* 3R-LaCuO₂: r²SCAN thermal pressure coefficient along the a axis at 300 K 1.1 MPa/K, b-axis thermal pressure coefficient at 300 K 1.1 MPa/K, thermal pressure coefficient along the c axis at 300 K 1.3 MPa/K
* yttrium disilicide (YSi₂) in P6/mmm: r²SCAN thermal pressure coefficient along the a axis at 300 K 6.0 MPa/K, b-axis thermal pressure coefficient at 300 K 6.0 MPa/K, thermal pressure coefficient along the c axis at 300 K 5.5 MPa/K
* 1T-hafnium disulphide in P3̄m1: r2SCAN+rVV10 thermal pressure coefficient along the a axis at 300 K 1.7 MPa/K, b-axis thermal pressure coefficient at 300 K 1.7 MPa/K, thermal pressure coefficient along the c axis at 300 K 0.80 MPa/K
* Bi₆WO₁₂ in R3̄: r2SCAN+rVV10 thermal pressure coefficient along the a axis at 300 K 1.7 MPa/K, b-axis thermal pressure coefficient at 300 K 1.7 MPa/K, thermal pressure coefficient along the c axis at 300 K 3.2 MPa/K
* iron(II) tantalate (FeTa₂O₆) in P4₂/mnm: r2SCAN+U thermal pressure coefficient along the a axis at 300 K 2.8 MPa/K, b-axis thermal pressure coefficient at 300 K 2.8 MPa/K, thermal pressure coefficient along the c axis at 300 K 3.7 MPa/K
* BaZnAsF in P4/nmm: r²SCAN thermal pressure coefficient along the a axis at 300 K 2.9 MPa/K, b-axis thermal pressure coefficient at 300 K 2.9 MPa/K, thermal pressure coefficient along the c axis at 300 K 2.4 MPa/K
* LaMn2Ge2 in I4/mmm: r²SCAN thermal pressure coefficient along the a axis at 300 K 2.8 MPa/K, b-axis thermal pressure coefficient at 300 K 2.8 MPa/K, thermal pressure coefficient along the c axis at 300 K 3.2 MPa/K
* ordered Mg₀.₂₅Hg₀.₂₅Zn₀.₅Se in I4̄2m: r2SCAN+rVV10 thermal pressure coefficient along the a axis at 300 K 0.98 MPa/K, b-axis thermal pressure coefficient at 300 K 0.98 MPa/K, thermal pressure coefficient along the c axis at 300 K 1.0 MPa/K
* orthorhombic PZO: r²SCAN thermal pressure coefficient along the a axis at 300 K 1.4 MPa/K, b-axis thermal pressure coefficient at 300 K 1.8 MPa/K, thermal pressure coefficient along the c axis at 300 K 4.0 MPa/K
* MAB phase Mn2AlB2 in Cmmm: r²SCAN thermal pressure coefficient along the a axis at 300 K 4.5 MPa/K, b-axis thermal pressure coefficient at 300 K 4.4 MPa/K, thermal pressure coefficient along the c axis at 300 K 4.7 MPa/K
* stannite Cu2ZnGeSe4 in I-42m: r²SCAN thermal pressure coefficient along the a axis at 300 K 2.0 MPa/K, b-axis thermal pressure coefficient at 300 K 2.0 MPa/K, thermal pressure coefficient along the c axis at 300 K 2.1 MPa/K
* yttrium borate (YBO₃) in Cmcm: r²SCAN thermal pressure coefficient along the a axis at 300 K 3.5 MPa/K, b-axis thermal pressure coefficient at 300 K 3.4 MPa/K, thermal pressure coefficient along the c axis at 300 K 3.2 MPa/K